Task: estimate the r2SCAN shifted to the HSE06 gap result for triclinic WTe3O12 in No. 2.
Answer: onset of direct absorption at 1 per μm 3.87 eV, calculated onset above band gap 0.36 eV, onset of direct absorption at 10 per μm 4.17 eV, direct absorption at 589 nm 0.00 per μm and efficiency of an ideal solar cell 0.5 μm thick by direct absorption 0.3 %